First-principles data

Ti4MoAu3 in P4/mmm by r2SCAN meta-GGA => volume-normalized absorption cross section of a small nanosphere in water (400–700 nm) 16 μm²/μm³, volume-normalized absorption cross section of a small nanosphere in water (700–1350 nm) 6.0 μm²/μm³
C₆H₁₆Cl₂P₂Sn in P1̄ by r²SCAN+rVV10 shifted to the HSE06 gap => static index of refraction (electronic only) 1.86, optical dielectric constant 3.44, real refractive index (589 nm) 1.91, long-wavelength Δn 0.053, optical anisotropy Δn (589 nm) 0.058, νd 23